Computed values

1. diamond cubic Si (Fd-3m), Au on Si's site next to B on Si's site, charge 0, spin 1, about C1 symmetry, nucleus: Si with 4 Si at 2.35 to 2.39 Å, 3.6 Å from the atom with the most spin: r2SCAN on HSE06 geometries (remark: the ground state is unsure) Voronoi spin population of the atom 0.046 electrons